Computed values

With r²SCAN, we obtain for the (C(O)–Mg(Ga)) defect complex in beta-gallium sesquioxide (ground-state configuration in each charge state) (remark: the pair may not be bound; not checked against measurements) a V_rel (q = -2, E_F = VBM) of 13.4 Å^3 and a relaxation volume ΔV_rel of the -2 charge state, Fermi energy at the conduction band edge of -1.1 Å^3. Calculations on off-center substitutional O at the Al site in Al3Ni2 [No. 164] (1a sublattice of Al) with r²SCAN yield an Ω_rel (supercell size: 180 sites) of -0.2 Å^3, a d_min(defect–Al) of 1.80 Å, a displacement of the O defect atom from its site center of 1.23 Å and a Bader net charge of the oxygen atom forming the defect of -1.32 e. Calculations on Au(i) in 4H-carborundum (ground-state configuration in each charge state) with DD-r²SCAN (remark: not checked against measurements) yield a V_rel (q = -1, E_F = VBM) of 21.1 Å^3, a relaxation volume ΔV_rel of the -1 charge state, Fermi energy at the conduction band edge of 20.6 Å^3, a strain derivative of the defect formation energy, dE_f/dε, for biaxial tension in the (001) plane, q = -1, E_F at the VBM of -434 meV/%, a minimum ∂E_form/∂ε over orientations, uniaxial tension along [100] with lateral relaxation, charge state -1, Fermi level at E_v of -177 meV/% and a max. dE_f/dε over orientations (uniaxial stress ∥ [100], tensile ε > 0, q = -1, E_F = E_VBM) of -171 meV/%. With r²SCAN, we obtain for a bismuth atom occupying an aluminum lattice site in alpha-Al₂O₃ (ground-state configuration in each charge state) (remark: not checked against measurements) a relaxation volume in charge state 0 of 17.1 Å^3, a biaxial strain coefficient of the formation energy, (001) plane, tensile strain positive, charge state q = 0 of -553 meV/% and a ∂E_form/∂ε for [100] uniaxial loading with free lateral relaxation, tensile strain positive, charge 0 of -195 meV/%. Calculations on interstitial W in wurtzite GaN [P63mc] (in the lowest form on its migration path) with r²SCAN (remark: not checked against measurements) yield a V_rel (q = +3, E_F = VBM) of 22.1 Å^3 and a relaxation volume ΔV_rel of the +3 charge state, Fermi energy at the conduction band edge of 39.2 Å^3. With HSE06, we obtain for S(i) in indium gallium zinc oxide (InGaZnO4) [No. 10] (ordered cations, minimum-energy point on the diffusion path) (remark: a rival form or path lies close; not checked against measurements) a V_rel (q = +2, E_F = VBM) of 23.0 Å^3 and a relaxation volume ΔV_rel of the +2 charge state, Fermi energy at the conduction band edge of 30.4 Å^3. With PBEsol, we obtain for N(i) in monoclinic hafnium(IV) oxide (at the energy minimum of the migration path) (remark: not checked against measurements) a V_rel (q = +3, E_F = VBM) of 5.1 Å^3 and a relaxation volume ΔV_rel of the +3 charge state, Fermi energy at the conduction band edge of 9.6 Å^3. With r²SCAN, we obtain for Pd on Si's site in zinc-blende SiGe [F-43m] (an ordered alloy, in its lowest form at each charge) (remark: not checked against measurements) a V_rel (q = +1, E_F = VBM) of 1.6 Å^3, a relaxation volume ΔV_rel of the +1 charge state, Fermi energy at the conduction band edge of -1.2 Å^3, a min. slope of formation energy vs. (001) biaxial tensile strain across orientational variants of the defect, q = +1, E_F = VBM of -49 meV/%, a max. slope of formation energy vs. (001) biaxial tensile strain across orientational variants of the defect, q = +1, E_F = VBM of 8 meV/%, a minimum ∂E_form/∂ε over orientations, uniaxial tension along [110] with lateral relaxation, charge state +1, Fermi level at E_v of -69 meV/% and a max. dE_f/dε over orientations (uniaxial stress ∥ [110], tensile ε > 0, q = +1, E_F = E_VBM) of 21 meV/%. With HSE06, we obtain for Ir(Zr) in monoclinic zirconium(IV) oxide [No. 14] (ground-state configuration in each charge state) (remark: not checked against measurements) a V_rel (q = -1, E_F = VBM) of -0.2 Å^3, a relaxation volume ΔV_rel of the -1 charge state, Fermi energy at the conduction band edge of 0.3 Å^3, a strain derivative of the defect formation energy, dE_f/dε, for biaxial tension in the (001) plane, q = -1, E_F at the VBM of 22 meV/% and a strain coefficient of the formation energy for uniaxial stress along [100], tension positive, charge state q = -1, E_F = VBM of -43 meV/%. With r²SCAN, we obtain for B on Mg's site next to B on Mg's site in MgO [Fm-3m] (in its lowest form at each charge) (remark: not checked against measurements) a V_rel (q = +2, E_F = VBM) of 6.4 Å^3, a relaxation volume ΔV_rel of the +2 charge state, Fermi energy at the conduction band edge of 26.0 Å^3, a min. slope of formation energy vs. (001) biaxial tensile strain across orientational variants of the defect, q = +2, E_F = VBM of -104 meV/%, a max. slope of formation energy vs. (001) biaxial tensile strain across orientational variants of the defect, q = +2, E_F = VBM of -75 meV/%, a minimum ∂E_form/∂ε over orientations, uniaxial tension along [110] with lateral relaxation, charge state +2, Fermi level at E_v of -95 meV/% and a max. dE_f/dε over orientations (uniaxial stress ∥ [110], tensile ε > 0, q = +2, E_F = E_VBM) of 21 meV/%. With r²SCAN, we obtain for Sb(Al) in L12 scandium trialuminide [No. 221] (remark: not checked against measurements) a relaxation volume ΔV_rel of 7.8 Å^3, a lower bound over defect orientations of the formation energy change per unit tensile biaxial strain in the (001) plane of -73 meV/%, a maximum dE_f/dε over defect orientations for biaxial tensile strain in the (001) plane of -73 meV/%, a strain derivative of the defect formation energy for uniaxial stress along [100] (tensile strain positive), minimum over defect orientations of -30 meV/% and a dE_f/dε for uniaxial stress ∥ [100] (ε > 0 in tension, max. over orientations) of -30 meV/%. With r²SCAN, we obtain for Tc(Si) in diamond cubic elemental silicon (ground-state configuration in each charge state) a relaxation volume in charge state 0 of 1.0 Å^3, a lowest (most negative or least positive) strain derivative of the formation energy among defect orientations, (001) biaxial tension, q = 0 of -16 meV/%, a max. slope of formation energy vs. (001) biaxial tensile strain across orientational variants of the defect, charge 0 of 8 meV/%, a minimum ∂E_form/∂ε over orientations, uniaxial tension along [110] with lateral relaxation, charge state 0 of -7 meV/% and a rate of change of the formation energy with uniaxial-stress tensile strain along [110], q = 0, highest value over orientations of 4 meV/%. With r²SCAN, we obtain for W(Ti) in C54-titanium disilicide (remark: not checked against measurements) a relaxation volume ΔV_rel of -3.1 Å^3, a formation energy sensitivity to equibiaxial tensile strain in the (001) plane, ∂E_form/∂ε of 44 meV/% and a strain coefficient of the formation energy for uniaxial stress along [100], tension positive of 20 meV/%. With r²SCAN (VASP), we obtain for Li_Al at the (111) intrinsic stacking fault in aluminium (Al) [No. 225] a defect relaxation volume away from the fault, in the bulk-like region of 0.1 Å^3. Calculations on Cr(i) in β-trisilicon tetranitride (at the energy minimum of the migration path) with PBEsol (remark: not checked against measurements) yield a V_rel (q = +2, E_F = VBM) of 1.9 Å^3 and a relaxation volume ΔV_rel of the +2 charge state, Fermi energy at the conduction band edge of 6.2 Å^3. Calculations on W(Mo) in bcc molybdenum with PBEsol (remark: this method missed its lab check) yield a relaxation volume ΔV_rel of 0.4 Å^3, a formation energy sensitivity to equibiaxial tensile strain in the (110) plane, ∂E_form/∂ε of -7 meV/% and a strain coefficient of the formation energy for uniaxial stress along [100], tension positive of -3 meV/%. Calculations on Re(Ag) in metallic silver (Ag) [No. 225] with r²SCAN (remark: the same calculation in PBEsol missed its lab check) yield a relaxation volume ΔV_rel of -1.9 Å^3, a formation energy sensitivity to equibiaxial tensile strain in the (111) plane, ∂E_form/∂ε of 13 meV/% and a strain coefficient of the formation energy for uniaxial stress along [100], tension positive of 2 meV/%. With r²SCAN, we obtain for Rh(Si) in Rh2Si [No. 62] an Ω_rel (supercell size: 96 sites) of 4.0 Å^3 and a net atomic charge of antisite Rh from Bader analysis of -0.02 e. With PBEsol, we obtain for H(i) in tetragonal germanium(IV) oxide (at the energy minimum of the migration path) (remark: not checked against measurements) a V_rel (q = +1, E_F = VBM) of 3.0 Å^3 and a relaxation volume ΔV_rel of the +1 charge state, Fermi energy at the conduction band edge of 11.2 Å^3. With DD-r²SCAN, we obtain for Ti(Al) in wurtzite aluminium nitride (ground-state configuration in each charge state) (remark: not checked against measurements) a V_rel (q = +1, E_F = VBM) of 2.8 Å^3, a relaxation volume ΔV_rel of the +1 charge state, Fermi energy at the conduction band edge of 9.8 Å^3, a strain derivative of the defect formation energy, dE_f/dε, for biaxial tension in the (001) plane, q = +1, E_F at the VBM of 13 meV/% and a strain coefficient of the formation energy for uniaxial stress along [100], tension positive, charge state q = +1, E_F = VBM of 5 meV/%. With DD-r²SCAN, we obtain for interstitial N in BN [F-43m] (in its lowest form at each charge) (remark: not checked against measurements) a relaxation volume in charge state 0 of 10.5 Å^3, a lowest (most negative or least positive) strain derivative of the formation energy among defect orientations, (001) biaxial tension, q = 0 of -646 meV/%, a max. slope of formation energy vs. (001) biaxial tensile strain across orientational variants of the defect, charge 0 of -152 meV/%, a minimum ∂E_form/∂ε over orientations, uniaxial tension along [110] with lateral relaxation, charge state 0 of -326 meV/% and a rate of change of the formation energy with uniaxial-stress tensile strain along [110], q = 0, highest value over orientations of -77 meV/%. Calculations on Mn on Ni's site in B2 NiAl [Pm-3m] with r²SCAN (remark: not checked against measurements) yield a relaxation volume ΔV_rel of 4.8 Å^3, a solute local moment of 3.2 μ_B, a change in total magnetic moment due to the defect of 3.8 μ_B, a formation energy sensitivity to equibiaxial tensile strain in the (001) plane, ∂E_form/∂ε of -38 meV/% and a strain coefficient of the formation energy for uniaxial stress along [100], tension positive of -12 meV/%. Calculations on As on Ga's site in CuAu-I ordered InGaAs2 [P-4m2] (an ordered alloy, in its lowest form at each charge) with r²SCAN (remark: not checked against measurements) yield a relaxation volume in charge state 0 of 12.3 Å^3, a biaxial strain coefficient of the formation energy, (001) plane, tensile strain positive, charge state q = 0 of -70 meV/% and a slope of the formation energy with tensile strain under uniaxial stress along [100] of the tetragonal cell, charge 0 of -35 meV/%. With DD-r²SCAN, we obtain for Si on Y's site next to interstitial H in cubic Y2O3 [Ia-3] (in its lowest form at each charge) (remark: not checked against measurements) a relaxation volume in charge state 0 of 0.9 Å^3, a biaxial strain coefficient of the formation energy, (001) plane, tensile strain positive, charge state q = 0 of -8 meV/%, a minimum ∂E_form/∂ε over orientations, uniaxial tension along [110] with lateral relaxation, charge state 0 of -31 meV/% and a rate of change of the formation energy with uniaxial-stress tensile strain along [110], q = 0, highest value over orientations of 24 meV/%. With r²SCAN, we obtain for O trapped at a vacancy of Si in Ti5Si3 [P63/mcm] (O next to 3 Ti) (remark: rough, from a coarse k-mesh) a relaxation volume ΔV_rel of -3.0 Å^3. With r²SCAN, we obtain for W(Hf) in hafnium zirconate (HfZrO4) [No. 7] (ordered alloy, lowest-energy configuration for each charge state) (remark: not checked against measurements) a V_rel (q = +1, E_F = VBM) of -4.1 Å^3 and a relaxation volume ΔV_rel of the +1 charge state, Fermi energy at the conduction band edge of -2.1 Å^3. With r²SCAN, we obtain for F(i) in germanium-I (ground-state configuration in each charge state) a V_rel (q = -1, E_F = VBM) of 6.2 Å^3, a relaxation volume ΔV_rel of the -1 charge state, Fermi energy at the conduction band edge of -1.2 Å^3, a strain derivative of the defect formation energy, dE_f/dε, for biaxial tension in the (001) plane, q = -1, E_F at the VBM of -36 meV/% and a strain coefficient of the formation energy for uniaxial stress along [110], tension positive, charge state q = -1, E_F = VBM of -18 meV/%. With r²SCAN (VASP), we obtain for Al substituting for Ga at the (111) coherent twin boundary in gallium monoarsenide (GaAs) [No. 216] (rotation twin, q = 0) a defect relaxation volume away from the fault, in the bulk-like region of 0.2 Å^3. Calculations on the (Cr(Ir)–V(Ir)) defect complex in fcc iridium (at the energy minimum of the migration path) with PBEsol (remark: a rival form or path lies close; this method missed its lab check) yield a relaxation volume ΔV_rel of -7.9 Å^3. Calculations on Ta(Cu) in fcc copper with RPBE (remark: the same calculation in PBEsol missed its lab check) yield a relaxation volume ΔV_rel of 7.5 Å^3, a formation energy sensitivity to equibiaxial tensile strain in the (111) plane, ∂E_form/∂ε of -76 meV/% and a strain coefficient of the formation energy for uniaxial stress along [100], tension positive of -11 meV/%. Calculations on the (V(C)–V(C)) defect complex in carbon (C) [No. 227] (ground-state configuration in each charge state) with HSE06 (remark: the spin is unsure) yield a relaxation volume in charge state 0 of -0.1 Å^3, a lowest (most negative or least positive) strain derivative of the formation energy among defect orientations, (001) biaxial tension, q = 0 of -111 meV/%, a max. slope of formation energy vs. (001) biaxial tensile strain across orientational variants of the defect, charge 0 of 65 meV/%, a minimum ∂E_form/∂ε over orientations, uniaxial tension along [110] with lateral relaxation, charge state 0 of -110 meV/% and a rate of change of the formation energy with uniaxial-stress tensile strain along [110], q = 0, highest value over orientations of 83 meV/%. With r²SCAN, we obtain for O(F) in fluorite calcium difluoride (ground-state configuration in each charge state) (remark: not checked against measurements) a V_rel (q = -1, E_F = VBM) of 5.5 Å^3, a relaxation volume ΔV_rel of the -1 charge state, Fermi energy at the conduction band edge of -5.3 Å^3, a strain derivative of the defect formation energy, dE_f/dε, for biaxial tension in the (001) plane, q = -1, E_F at the VBM of -44 meV/% and a strain coefficient of the formation energy for uniaxial stress along [110], tension positive, charge state q = -1, E_F = VBM of -12 meV/%.